monoclinic HfO2 [P21/c], N on O's site next to Y on Hf's site, charge -1, spin 1/2, on the O site with 4 Hf at a mean 2.20 Å, about C1 symmetry, nucleus: O with 3 Hf at 2.13 to 2.19 Å and 1 Y at 2.24 Å, 2.73 Å from the atom with the most spin / DFT-HSE06 (remark: this charge is never the stable one) / isotropic ¹⁷O hyperfine constant A_iso -6.76 MHz / axial component of the ¹⁷O hyperfine tensor, (A∥ − A_iso)/2 -3.88 MHz / ¹⁷O quadrupole coupling constant 1.43 MHz / asymmetry parameter of the electric-field-gradient (EFG) tensor 0.46 / net spin within the atom's Voronoi cell 0.021 electrons / net s-electron spin within the atom's projector augmented-wave sphere 0.001 electrons